1. Ag1 Au9 In2 (P4/mmm), In<sub>i</sub><sup>×</sup> defect, pure-element reservoirs, 24-atom supercell: LDA (remark: doubtful: it includes the strain energy of another functional's geometry) formation energy E<sub>f</sub> 2.6 eV
2. CrRh4Ga3 (R-3m), neutral Rh-on-Ga antisite (8-fold site), 32-atom cell, from the pure elements: PBEsol formation energy E<sub>f</sub> 2.2 eV
3. Nb1 Pt1 Rh1 Ru1 (Pmmm), V<sub>Ru</sub><sup>×</sup> defect, pure-element reservoirs, 32-atom supercell: PET-OMat-S (machine-learned potential) formation energy E<sub>f</sub> 1.6 eV
4. Ca2 Mg1 Ni2 (P4/mbm), V<sub>Ni</sub><sup>×</sup> defect, pure-element reservoirs, 30-atom supercell: r²SCAN+rVV10 formation energy E<sub>f</sub> 0.1 eV
5. Ru5 V4 Zr1 (P4/mmm), Vac<sub>Zr</sub><sup>×</sup> defect, pure-element reservoirs, 40-atom supercell: HSE06 (remark: doubtful: it includes the strain energy of another functional's geometry) formation energy E<sub>f</sub> 3.8 eV
6. Mo1 Ta3 (P-1), V<sub>Ta</sub><sup>×</sup> defect (site 3 of 3), 32-atom supercell, Ta-rich conditions: r²SCAN+SOC (remark: doubtful: it includes the strain energy of another functional's geometry) formation energy E<sub>f</sub> 3.4 eV
7. Co8 Nb1 Ta2 Ti1 (Pmm2), V<sub>Ta</sub><sup>×</sup> defect (next to 12 Co, 2 Nb and 2 Ta), pure-element reservoirs, 24-atom supercell: r²SCAN+rVV10 (remark: doubtful: it includes the strain energy of another functional's geometry) formation energy E<sub>f</sub> 2.7 eV
8. Cd2 Pb2 S1 Se3 (P1), V<sub>Cd</sub><sup>×</sup> defect (next to 2 S and 2 Se), pure-element reservoirs, 32-atom supercell: HSE06 formation energy E<sub>f</sub> 3.2 eV
9. Sc1 Y1 Zn6 (P4/mmm), Y<sub>Sc</sub><sup>×</sup> defect, pure-element reservoirs, 32-atom supercell: r²SCAN+SOC formation energy E<sub>f</sub> 0.0 eV
10. Zr5C4N (Immm), neutral N-on-C antisite (site 1 of 2), 30-atom cell, from the pure elements: HSE06 (remark: doubtful: it includes the strain energy of another functional's geometry) formation energy E<sub>f</sub> -1.9 eV
11. Ta2W2MoRu5 (P2/m), neutral Ru vacancy (next to 2 Mo, 5 Ru, 2 Ta and 4 W), 30-atom cell, from the pure elements: PBEsol formation energy E<sub>f</sub> 2.6 eV
12. ScCo2NiC (P4/mmm), neutral C vacancy, 30-atom cell, from the pure elements: PET-OMat-S (machine-learned potential) formation energy E<sub>f</sub> -0.2 eV
13. Al1 Mn6 V5 (Immm), Vac<sub>V</sub><sup>×</sup> defect (site 1 of 3), pure-element reservoirs, 24-atom supercell: PET-OMat-S (machine-learned potential) formation energy E<sub>f</sub> 3.5 eV
14. Au1 Mo1 Zr2 (P4/mmm), Mo<sub>Zr</sub><sup>×</sup> defect, pure-element reservoirs, 32-atom supercell: r2SCAN formation energy E<sub>f</sub> 1.2 eV
15. Si3CGe2 (Imm2), neutral C interstitial, 30-atom cell, from the pure elements: PBEsol formation energy E<sub>f</sub> 1.8 eV
16. Li2US3 (C2/m), neutral S interstitial, 36-atom cell, from the pure elements: r2SCAN (remark: doubtful: it includes the strain energy of another functional's geometry) formation energy E<sub>f</sub> 1.2 eV
17. La3 O1 Zn1 (Imma), V<sub>O</sub><sup>×</sup> defect, pure-element reservoirs, 30-atom supercell: r2SCAN formation energy E<sub>f</sub> 6.9 eV
18. Ag1 Al1 Cu2 Sc4 (R-3m), V<sub>Sc</sub><sup>×</sup> defect (8-fold site), pure-element reservoirs, 32-atom supercell: PET-OMat-S (machine-learned potential) formation energy E<sub>f</sub> 2.1 eV
19. As1 Cl1 Se1 (C2/m), As<sub>Se</sub><sup>×</sup> defect, pure-element reservoirs, 36-atom supercell: r²SCAN+D3(BJ) (remark: doubtful: it includes the strain energy of another functional's geometry) formation energy E<sub>f</sub> 1.1 eV
20. S1 Se1 Zr1 (P2/m), S<sub>Se</sub><sup>×</sup> defect, pure-element reservoirs, 24-atom supercell: MS-PBEl (remark: doubtful: it includes the strain energy of another functional's geometry) formation energy E<sub>f</sub> -0.4 eV
21. C3 Si5 (I-42m), V<sub>Si</sub><sup>×</sup> defect (3-fold site), 40-atom supercell, C-rich conditions: HSE06 (remark: doubtful: it includes the strain energy of another functional's geometry) formation energy E<sub>f</sub> 3.0 eV
22. S6 Sn1 Ta1 Ti1 (Cm), S<sub>i</sub><sup>×</sup> defect, pure-element reservoirs, 27-atom supercell: rVV10 formation energy E<sub>f</sub> 1.4 eV
23. Al3 Fe2 Pt1 (P4/mmm), V<sub>Fe</sub><sup>×</sup> defect, pure-element reservoirs, 24-atom supercell: PET-OMat-S (machine-learned potential) formation energy E<sub>f</sub> 1.0 eV
24. Ag1 Au1 Sc1 Y1 (F-43m), O<sub>i</sub><sup>×</sup> defect, pure-element reservoirs, 32-atom supercell: r²SCAN+D3(BJ)-ATM (remark: doubtful: a label or description may not fit the structure that was computed) formation energy E<sub>f</sub> -4.1 eV
25. Al1 Ir1 Ta1 (P-62m), Al<sub>Ta</sub><sup>×</sup> defect, pure-element reservoirs, 27-atom supercell: PET-MAD-S 1.6 (machine-learned potential) formation energy E<sub>f</sub> -0.2 eV
26. Fe3Ni4Ga (I4/mmm), neutral Ga-on-Fe antisite (next to 4 Ga and 8 Ni), 32-atom cell, from the pure elements: N12 (remark: doubtful: it includes the strain energy of another functional's geometry) formation energy E<sub>f</sub> -0.7 eV
27. C4 Hf3 Zr1 (Pm-3m), V<sub>C</sub><sup>×</sup> defect (next to 6 Hf), pure-element reservoirs, 64-atom supercell: r2SCAN (remark: doubtful) formation energy E<sub>f</sub> 1.7 eV
28. CdZnSnSe4 (I-4), neutral O interstitial, 35-atom cell, from the pure elements: MACE-MPA-0 (machine-learned potential) formation energy E<sub>f</sub> -0.5 eV
29. Ge2 Pd1 Pt5 Si1 (Cm), V<sub>Pt</sub><sup>×</sup> defect (site 2 of 3), pure-element reservoirs, 27-atom supercell: MACE-MPA-0 (machine-learned potential) formation energy E<sub>f</sub> 0.6 eV
30. Hf1 O8 Si1 Ti2 (Imm2), Si<sub>Ti</sub><sup>×</sup> defect (site 1 of 2), pure-element reservoirs, 48-atom supercell: PBEsol (remark: doubtful: the cell's symmetry or starting geometry may have kept it from a lower structure) formation energy E<sub>f</sub> 1.6 eV
31. Al1 As2 Ga3 Sb2 (C2), Al<sub>Sb</sub><sup>×</sup> defect, pure-element reservoirs, 48-atom supercell: PBEsol (remark: doubtful: it includes the strain energy of another functional's geometry) formation energy E<sub>f</sub> 1.8 eV
32. Ga6 Hf1 Zn1 (P4/mmm), Ga<sub>Hf</sub><sup>×</sup> defect, pure-element reservoirs, 32-atom supercell: PET-OMat-S (machine-learned potential) formation energy E<sub>f</sub> 1.6 eV